DFT results

* bare Ru(0001) versus methylated amorphous SiO2 (a model of SiOCH), with 2.8 Si-CH3 and 1.4 OH per nm², initial uptake of bis(ethylcyclopentadienyl)ruthenium after the inhibitor iodoethane (100 Pa; a layer with a one-molecule gap in each cell wherever it stays), precursor at 10 Pa: transition-state theory on r²SCAN+rVV10 (no better than guessing on published processes) (remark: this method missed its lab check on sticking probabilities; first steps on ideal surfaces, not a film's selectivity; one patch of a glass that a learned potential made; the limits are for a further step that takes 1 s or no time; the slab may have a lower form; this approach missed its lab check on selectivity; uptake on Ru(0001) may be too high; uptake on SiOCH may be too high) lower bound on the uptake rate on Ru(0001) relative to that on SiOCH at 150 °C, as log10 18.8, upper end of the range of log10(rate on Ru(0001) / rate on SiOCH) for uptake at 150 °C 22.8